First-principles data

Within r²SCAN, C (Fd-3m) (under a constant hydrostatic pressure of 4 GPa, in shear on (111) along [11-2], other stresses relaxed, stress and strain counted from the hydrostatic state) is found to have a ΔH_strain at 21% shear strain of 349.5 meV/atom, a ΔH_strain at 24.5% shear strain of 458.3 meV/atom, a ΔH_strain at 28% shear strain of 574.3 meV/atom, a ΔH_strain at 31.5% shear strain of 692.5 meV/atom and a ΔH_strain at 33.2% shear strain of 748.1 meV/atom. Within optB88-vdW//rev-vdW-DF2, the reaction Ru(EtCp)(dmpd)* → Ru(CH3C(CH)CHC(CH2)CH3)(EtCp)* + H* on Ru(0001) precovered with 1.3 (EtCp) per nm² (1.59 nm² cell, dmpd: 2,4-dimethylpentadienyl) (remark: the same calculation in rev-vdW-DF2 missed its lab check on clean surfaces' barriers; the barrier may be too high, as the path starts above the reactants' lowest state) is found to have an activation energy from the adsorbed reactant of 0.90 eV and a ΔEa,app (covered − clean), with gas-phase reference states of 0.54 eV. the gas-phase reaction InMe2Br → InMeBr + Me was studied in CCSD(T)//PBE0-D3(BJ) (remark: not checked against measurements), where its ΔH_diss(298 K) of the bond equals 259.0 kJ/mol. a polycrystalline bcc Mo interconnect line with a 0.5 nm nonconducting liner (trench twice as deep as wide, 295 K, diffuse walls, grains as long as the conductor is wide) was studied in r2SCAN + a Boltzmann-Landauer line model (remark: not checked against measurements; some of the line model's inputs missed their lab checks; the comparison may favor copper; the grain boundaries' resistance may not be converged), where its ratio of its resistance to that of a Cu line with a 2 nm liner at 10 nm trench width equals 1.09, its ratio of its resistance to that of a Cu line with a 2 nm liner at 20 nm trench width equals 1.80 and its ratio of its resistance to that of a Cu line with a 2 nm liner at 50 nm trench width equals 2.45. Within scalar-relativistic r2SCAN, a two-atom system of uncharged Ca and Te in free space (lowest electronic state found) is found to have a splitting between the two lowest-energy electron configurations found (R = 0.3 Å) of 0.08 eV, a splitting between the two lowest-energy electron configurations found (R = 0.35 Å) of 0.02 eV, a splitting between the two lowest-energy electron configurations found (R = 0.4 Å) of 0.80 eV, a splitting between the two lowest-energy electron configurations found (R = 0.5 Å) of 0.17 eV, a splitting between the two lowest-energy electron configurations found (R = 0.8 Å) of 0.53 eV and a splitting between the two lowest-energy electron configurations found (R = 0.9 Å) of 0.90 eV. Within HSE06, V_O near the a-Al2O3/a-In3GaZn2O8 interface (3.9 Å into the amorphous In3GaZn2O8 from interface 1, at a site bonded to 1 Ga + 2 In + 1 Zn, Fermi level at the VBM of amorphous In3GaZn2O8, against O2 molecules) (remark: one site in one model; the defect moves or rebonds away from this site; not converged with the cell's size; a lower structure may be missing; not checked against measurements) is found to have a formation energy (q = +2) of -2.54 eV. Within rev-vdW-DF2, Si/Ti-terminated Ti5Si3(0001) with adsorbed SiClN(CH3)2 (remark: the program warned about an electronic state; some starts fell apart, so it may be short-lived) is found to have a Bader net charge Q_ads of -0.90 e, a change in work function due to adsorption of one adsorbate per 1.44 nm² of -0.23 eV and a harmonic ν_max of the adsorbate of 3044 1/cm. Within GGA-PBEsol, LaAlO3 crystallized in a perovskite lattice ((001) film at -3% biaxial strain, space group I4/mcm, pseudocubic axes a ≤ b) (remark: not checked against measurements) is found to have a lattice constant a of 3.666 Å, a unit-cell dimension b of 3.666 Å, a cell parameter along the c axis of 3.884 Å, a volume per formula unit of 52.19 Å³ and an avg. ∠M–X–M (X = anion linking MX₆ octahedra) of 169.4 degrees. Within transition-state theory on r2SCAN+rVV10, the reaction HfCl4 → HfCl4* (between the inhibitors) at a full inhibitor layer of bis(dimethylamino)dimethylsilane (bound by SiMe2(NMe2)2 → SiC4H12N* + C2H6N*; 1.3 per nm²) on clean C54-TiSi2(001) (1.57 nm² cell, gas at 10 Pa) (remark: not checked against measurements; from a constrained structure, not a true saddle; the slab has a lower form; the top may be a constrained point on the way into the layer; with estimated vibrations) is found to have a log10 of the frequency factor for reaction of the adsorbed molecule in s⁻¹ at 250 °C of 13.5 and a base-10 logarithm of the unimolecular rate constant from the adsorbed state in s⁻¹ at 250 °C of 12.4. Within r²SCAN, slip by 1/3[1-100] on the (0001) plane in In1 N1 (P63mc) (in the glide set, under 3% compressive strain along the plane's normal, counting the work against that constant stress) is found to have a length of the slip vector, b of 2.048 Å. The reaction pyridine → C5H4N* + H* (by C-H scission) on bare copper(111) (0.88 nm² cell) was studied in r2SCAN+rVV10 (remark: not checked against measurements), where its energy change of reaction from isolated reactants to adsorbed products equals -0.76 eV. Within transition-state theory on ωB97M-V//r2SCAN+rVV10, the reaction [C4H12NSi]* + Ru(C6H6)(chd) → [C4H12NSi]Ru(C6H6)* + chd (Ru(C6H6)(chd) = (benzene)(1,3-cyclohexadiene)ruthenium) at a full inhibitor layer of bis(dimethylamino)dimethylsilane (bound by SiMe2(NMe2)2 + H* → SiC4H12N* + C2H7N; 0.7 per nm²) on amorphous SiO2 with a methylated surface, used as a model of SiOCH, having 2.8 Si-CH3 and 1.4 OH per square nanometer (1.45 nm² cell, gas at 10 Pa) (remark: not checked against measurements; from a constrained structure, not a true saddle; one patch of a glass that a learned potential made; the products lie above the transition state; the slab may have a lower form; with estimated vibrations) is found to have a base-10 logarithm of the unimolecular rate constant from the adsorbed state in s⁻¹ at 250 °C of -11.4. the reaction SiOC(CH3)(CHC(CH3)(O))* → acac* + Si* on Co/Si-terminated CoSi(100) (acac: acetylacetonate) was studied in r2SCAN+rVV10//rev-vdW-DF2 (remark: not checked against measurements; the slab's lower magnetic state isn't used), where its reaction energy with each species adsorbed separately equals 0.07 eV. Within r2SCAN+rVV10, Me2S adsorbed on hydroxylated α-Al2O3(0001), with 15.3 bridging OH per nm² (coverage 0.73 per nm², intact) is found to have a deformation energy of the substrate of 0.05 eV, an adsorbate distortion energy of 0.01 eV, an adsorbate-surface interaction energy relative to the deformed fragments of -0.59 eV and a dispersion component of the adsorption energy from the nonlocal correlation functional of -0.24 eV. the surface step RuF5(ads) → RuF4(ads) + F(ads) on CsCl-structured RuSi(110) with mixed Ru/Si termination was studied in harmonic transition-state theory on optB88-vdW//rev-vdW-DF2 (remark: the same calculation in rev-vdW-DF2 missed its lab check on barriers), where its decadic logarithm of the forward rate coefficient in s⁻¹ at 200 °C equals 1.0, its decadic logarithm of the forward rate coefficient in s⁻¹ at 300 °C equals 2.7, its decadic logarithm of the forward rate coefficient in s⁻¹ at 400 °C equals 3.8, its log10 kb (s⁻¹ per site, unit coverages) at 300 °C equals -1.8 and its log10 of the reaction probability per incident gas molecule at 300 °C equals 0.0. The reaction O-H* + Ru(chd)(CO)3 → O-Ru(CO)3(chd·H)* (Ru(chd)(CO)3 = tricarbonyl(1,3-cyclohexadiene)ruthenium) on amorphous Ta2O5 surface with an OH density of 4.7 nm⁻² (1.27 nm² cell, gas at 10 Pa) was studied in transition-state theory on HSE06-D3(BJ)//r2SCAN+rVV10 (remark: r2SCAN+rVV10 missed its lab check on sticking probabilities; one patch of a glass that a learned potential made; the slab has a lower form; with estimated vibrations), where its Arrhenius activation energy of the reaction from the adsorbed state at 250 °C equals 1.45 eV, its base-10 logarithm of the unimolecular rate constant from the adsorbed state in s⁻¹ at 250 °C equals -2.4 and its log10 of the forward turnover frequency in s⁻¹ at 250 °C, neglecting the reverse reaction equals -5.2. gaseous V(NH2)4 (name: tetraamidovanadium) was studied in ωB97M-V//ωB97X-D3(BJ), where its V 3d contribution to the orbital occupied by the extra electron at the optimized anion geometry equals 67 %, its N 2p contribution to the orbital occupied by the extra electron at the optimized anion geometry equals 26 %, its fraction of the relaxed anion's excess-electron orbital outside the occupied free-atom shells equals 4 % and its r_rms (added-electron orbital, anion at its optimized geometry) equals 1.4 Å. splitting of chemisorbed MoBr3 into adsorbed MoBr2 and a bromine adatom on Si-terminated Mo3Si(110) was studied in optB88-vdW//rev-vdW-DF2 (remark: the same calculation in rev-vdW-DF2 missed its lab check), where its activation energy from the adsorbed reactant equals 0.16 eV. An O atom (bonded to 2 Ga and 1 Zn; 2.81 Å from the defect) at an O vacancy holding one H (charge +1; as H on metal; the missing O was bonded to 2 Ga and 2 Zn; nearest metals Zn at 1.6 Å, Zn at 1.9 Å, Ga at 3.1 Å, Zn at 3.1 Å and Ga at 3.2 Å) in amorphous Ga-Zn mixed oxide with a molar Ga-to-Zn ratio of 1:1 was studied in r²SCAN (remark: not checked against measurements; a learned potential made the glass; includes a lasting rearrangement of the glass; without the cell's charged background, about 0.2 eV higher per unit of positive charge; with the core hole its sign may differ), where its initial-state contribution to the O 1s binding energy shift from the average over O atoms in the defect-free film equals 0.20 eV and its defect-induced initial-state shift in the O 1s binding energy of the same atom equals 0.25 eV. Within RPBE, an W(100) substrate with a pseudomorphic Mg coating (remark: the same calculation in r2SCAN+rVV10 missed its lab check on wetting) is found to have a wetting energy per atom for monolayer 1 (relative to unstrained bulk metal, negative if wetting is favorable) of -1.21 eV, a ΔEf (ML 2) per atom vs. unstrained bulk metal of 0.03 eV, a ΔEf (ML 3) per atom vs. unstrained bulk metal of 0.05 eV, a surface energy change Δγ at 1 ML, with the film metal referenced to its bulk of -1.90 J/m2, a per-atom atomization energy of the first adsorbed monolayer, to free atoms and the bare substrate of 2.55 eV and an energy per film atom to move the first monolayer from on top of the substrate to just below its top layer of 3.40 eV. Within r2SCAN+rVV10, a surface Ir atom (bonded to 9 Ir, and to Cl of the adsorbate; 1.2 Å below the adsorbate-free surface's top heavy atom) beside intact adsorbed SiMe3Cl on Ir(111)-(2×2)-O (θ = 1/4, fcc sites) (coverage 0.98 per nm²) (remark: at best metastable, as a reacted form is lower) is found to have a d_min(Ir–Ir) of 2.72 Å, a max. Ir-Ir bond distance of 2.73 Å and a surface–adsorbate Ir–Cl bond length of 2.53 Å. Within HSE06 ΔSCF, a Zn atom (bonded to 4 O at 1.93 to 2.02 Å; 7.0 Å into the amorphous In3GaZn2O8 from the interface) in a stack of non-crystalline HfO2 layer over a non-crystalline In3GaZn2O8 underlayer (remark: atoms' shifts narrowly missed their lab check; one small model of the interface) is found to have a Zn 2p core-level shift with respect to the mean binding energy in the a-In3GaZn2O8 interior of 0.03 eV. Within harmonic transition-state theory on r2SCAN+rVV10//rev-vdW-DF2, the reaction Zr(N(CH3)2)4* + H* → Zr(N(CH3)2)3* + HN(CH3)2* on Si-terminated ZrSi2(021) (axes c < a < b) (remark: the same calculation in rev-vdW-DF2 missed its lab check on barriers; the saddle is only one stage's, and another may be higher; a much lower path may exist; DFT didn't follow the whole path) is found to have a log10 of the forward rate coefficient in s⁻¹ per surface site at 200 °C, for unit coverages of the reactants of -1.9, a log10 of the forward rate coefficient in s⁻¹ per surface site at 300 °C, for unit coverages of the reactants of 0.9, a log10 of the forward rate coefficient in s⁻¹ per surface site at 400 °C, for unit coverages of the reactants of 2.9 and a log10 kb (s⁻¹ per site, unit coverages) at 300 °C of 0.5. Within ωB97X-D3(BJ), gaseous PtH(CH3O)(CH3)2(cod) (cod: 1,5-cyclooctadiene) is found to have a permanent electric dipole moment (μ) of 4.35 D.